Calculated properties

Within r²SCAN, ordered HfIn$_{0.5}$Ga$_{0.5}$ (space group P4/mmm) is found to have a softest optical mode frequency at q = 0 (negative if unstable) of 81.29 cm-1.

Within PBEsol, Pb3Mg2S3Se2 (space group R3m) is found to have a softest optical mode frequency at q = 0 (negative if unstable) of 36.26 cm-1.

Zr$_5$AlC$_2$ (space group P-6m2) was studied in PBEsol, where its softest optical mode frequency at q = 0 (negative if unstable) equals 46.54 cm-1, its basal-plane resistivity due to electron-phonon scattering at 300 K equals 30.31 uOhm cm, its c-axis resistivity due to electron-phonon scattering at 300 K equals 233.1 uOhm cm, its λ equals 0.425 and its average distance an electron travels between collisions at 300 K equals 7.008 nm.

Na$_2$TlPS$_4$ (space group I-42m) was studied in SG4, where its softest optical mode frequency at q = 0 (negative if unstable) equals 34.86 cm-1, its one-third of the trace of the high-frequency dielectric tensor equals 5.070, its long-wavelength index of refraction (isotropic average) equals 2.252 and its refractive index difference n$_e$ − n$_o$ equals 0.173.

Within AM05, Rb2Cu2HfS4 (space group C222) (+3% uniaxial strain along [001]) is found to have a softest optical mode frequency at q = 0 (negative if unstable) of 48.62 cm-1.

Within PET-OMat-S (machine-learned potential), In$_5$N$_3$P$_2$ (space group R-3m) is found to have a softest optical mode frequency at q = 0 (negative if unstable) of 55.06 cm-1.

Sc2N (space group R-3m) was studied in PBEsol, where its softest optical mode frequency at q = 0 (negative if unstable) equals 51.61 cm-1, its basal-plane resistivity due to electron-phonon scattering at 300 K equals 27.57 uOhm cm, its c-axis resistivity due to electron-phonon scattering at 300 K equals 107.7 uOhm cm, its λ equals 0.303 and its average distance an electron travels between collisions at 300 K equals 4.282 nm.

Within MACE-MPA-0 (machine-learned potential), 3C-silicon carbide (under biaxial strain of +1% in the (111) plane, other dimensions fixed) is found to have a softest optical mode frequency at q = 0 (negative if unstable) of 725.8 cm-1.